MS2 run on ScGa2AlO6 [R3] (remark: doubtful) finished: hole conductivity effective mass (directional harmonic mean) = 2.118 m_0
PBE run on Zn3Al2O6 [R3m, no. 160] (remark: doubtful: it includes the strain energy of another functional's geometry) finished: enthalpy of formation = -2.14 eV/atom
PBEsol run on Pb2TiSnO6 [I4mm], -1.5% biaxial strain in the (001) plane finished: ΔE vs. the undeformed cell = 4.422 meV/atom, average in-plane stress (tensile positive) = -3.399 GPa
SevenNet-l3i5 (machine-learned potential) run on Pd3Cu3Sn2 [R-3m, no. 166] finished: lowest Γ-point phonon frequency excluding acoustic modes (imaginary reported as negative) = 33.23 1/cm